First-principles data

GGA-PBE gives MgHgZn2Te4 (space group P-4m2, no. 115) (-1.5% uniaxial strain parallel to [100]) a lowest optical phonon at the zone centre (negative if imaginary) of 26.09 cm⁻¹. GGA-PBEsol gives WC-type NbN (space group P-6m2) a lowest optical phonon at the zone centre (negative if imaginary) of 524.9 cm⁻¹. SevenNet-0 (machine-learned potential) predicts that GeBiSbSe4 (space group I-4m2, no. 119) has a lowest optical phonon at the zone centre (negative if imaginary) of -103.9 cm⁻¹. MACE-MPA-0 (machine-learned potential) gives a sheet of ReSSe a lowest optical phonon at the zone centre (negative if imaginary) of 148.6 cm⁻¹. vdW-DF-C09 predicts that InBN2 (space group P3m1) has a lowest optical phonon at the zone centre (negative if imaginary) of 181.7 cm⁻¹. PET-OMAD-S+D3(BJ) (machine-learned potential) predicts that TeSe5 (space group C2, no. 5) (remark: doubtful: it relaxed to a cell whose proportions differ from the given one's by over 8%) has a lowest optical phonon at the zone centre (negative if imaginary) of 46.57 cm⁻¹. SevenNet-l3i5 (machine-learned potential) predicts that ordered InP0.5Sb0.5 (space group R3m, no. 160) has a lowest optical phonon at the zone centre (negative if imaginary) of 45.45 cm⁻¹. GFN1-xTB (tight binding) gives wurtzite InN (space group P63mc) (-1% biaxial strain in the (11-20) plane) a lowest optical phonon at the zone centre (negative if imaginary) of 66.80 cm⁻¹. GGA-PBE predicts that ordered Hf0.5Ti0.5O2 (space group P-4m2, no. 115) (lattice parameters set to HfZrO4 values) has a lowest optical phonon at the zone centre (negative if imaginary) of -163.2 cm⁻¹. GFN1-xTB (tight binding) predicts that ordered Sn0.1Si0.4Ge0.5 (space group I-4m2, no. 119) has a lowest optical phonon at the zone centre (negative if imaginary) of 38.38 cm⁻¹. GFN1-xTB (tight binding) gives Ge3Si (space group P3m1) a lowest optical phonon at the zone centre (negative if imaginary) of 54.42 cm⁻¹. GGA-PBEsol gives K4Ag2AsBi (space group Amm2, no. 38) a lowest optical phonon at the zone centre (negative if imaginary) of 51.34 cm⁻¹.